TiCu2 (Cmcm, no. 63); OFR2; theoretical band gap 0.00 eV